the reaction H2O* → OH* + H* on Mo(321) precovered with 2.4 (Cp) per nm² (1.67 nm² cell) was studied in harmonic transition-state theory on RPBE//rev-vdW-DF2 (remark: the layer has a lower arrangement that the search missed; any barrier to entering the layer is left out), where its log10 of the reactive sticking probability at 300 °C, assuming no blocking by the layer equals -5.1.
Within harmonic transition-state theory on optB88-vdW//rev-vdW-DF2, SiH2I2(ad) → SiH2I(ad) + I(ad) on Ni/Si-terminated NiSi(111) precovered with PF3 at 2.6 × 10¹⁴ cm⁻² (1.16 nm² cell) (remark: the same calculation in rev-vdW-DF2 missed its lab check on clean surfaces' barriers; the layer rearranges into a higher form than its reference, and a lower one may exist; any barrier to entering the layer is left out) is found to have a log10 of the reactive sticking probability at 300 °C, assuming no blocking by the layer of -3.5.
Within harmonic transition-state theory on optB88-vdW//rev-vdW-DF2, the reaction (CH3)3CNH2* → CH3C(CH2)(CH3)NH2* + H* on Ir(111) precovered with 2.9 PF3 per nm² (1.03 nm² cell) (remark: the same calculation in rev-vdW-DF2 missed its lab check on clean surfaces' barriers; any barrier to entering the layer is left out; may be too fast, as any rise to the separated fragments isn't counted) is found to have a log10 of the reactive sticking probability at 300 °C, assuming no blocking by the layer of 0.0.
the loss of H from Rh(acac)(CO)2* to give Rh(CH3C(O)CHC(CH2)O)(CO)2* and H* on Rh(211) precovered by Al at 5.6 per nm² (1.78 nm² cell, acac: acetylacetonate) was studied in harmonic transition-state theory on RPBE//rev-vdW-DF2 (remark: may be too fast, as any rise to the separated fragments isn't counted), where its log10 of the reaction probability per incident gas molecule at 300 °C equals 0.0.
the reaction HCOOH* → CHOH* + O* on Ru(10-15) precovered with 2.2 tmm per nm² (1.35 nm² cell, tmm: trimethylenemethane) was studied in harmonic transition-state theory on RPBE//rev-vdW-DF2 (remark: the layer has a lower arrangement that the search missed; counts from the reactant's rearranged layer; the search may have missed a lower arrangement of the layer; any barrier to entering the layer is left out), where its log10 of the reactive sticking probability at 300 °C, assuming no blocking by the layer equals -7.5.